Ru(CH3C(O)CHC(CH2)O)(acac)(CO)2 adsorbed on Ru(0001) precovered with 15.7 Si per nm², 1.59 nm² cell, acac: acetylacetonate
functional: rev-vdW-DF2
remark: an adsorbed state may be short-lived; the search may have missed a lower arrangement of the layer
net adsorbate charge (Bader partitioning of the electron density): -3.29 e
adsorption-induced work function shift Δφ: -0.71 eV
maximum harmonic vibrational wavenumber of the adsorbate: 3116 cm⁻¹